Computed values

a 5-layer stack of BN in Ab Ca Ab Ba Ac stacking (sites lettered from the bottom, anions in capitals) was studied in optB86b-vdW (remark: not checked against measurements), where its lattice constant (fixed at the monolayer value) equals 2.510 Å, its interlayer binding energy per interface equals 25.50 meV/Å^2, its electrostatic potential jump from the vacuum below to the vacuum above equals 147.5 mV and its out-of-plane 2D polarisation (positive upwards) equals 1.306 pC/m.

the isolated neutral Cu–Cs diatomic system (lowest electronic state found, relative to the separate atoms) was studied in scalar-relativistic CCSD(T) (remark: not checked against measurements), where its V(r = 2.4 Å) equals -0.893 eV.

Within LAK ΔSCF on r²SCAN geometries, an In atom (neighbours O at 2.03, 2.11, 2.15, 2.27, 2.44 and 2.52 Å; nearest metal Zn at 3.27 Å; 2.04 Å from the defect) at an O vacancy (charge +2; the missing O was bonded to 3 In and 2 Zn; nearest metals In at 2.0 Å, In at 2.4 Å, Zn at 2.5 Å, Zn at 2.7 Å and In at 2.7 Å) in indium zinc oxide (amorphous, 1 In per 1 Zn) (remark: not checked against measurements; a learned potential made the glass; without the cell's charged background, about 0.2 eV higher per unit of positive charge) is found to have an In 3d core-level binding energy shift relative to the In average in the defect-free film of 0.27 eV.

SrZrO$_3$ perovskite ((001) film at +2% biaxial strain, space group Pnma, pseudocubic axes a ≤ b) was studied in LDA (remark: not checked against measurements), where its a-axis length equals 4.136 Å, its b-axis length equals 4.136 Å, its lattice constant c equals 3.999 Å, its V$_{cell}$/Z equals 68.41 Å³ and its average M–X–M angle between connected octahedra equals 154.9 degrees.